Computed values

compound, system, method, remark, site-to-site standard deviation of the initial-state As 3d binding energy shift [eV]
In₀.₅Ga₀.₅P/GaAs(001) with the In₀.₅Ga₀.₅P coherently strained to the substrate, mean line of the regular As atoms inside the GaAs in a stack, PBEsol on HSE06 geometries, one small model of the interface; the alloy is an ordered stand-in, 0.00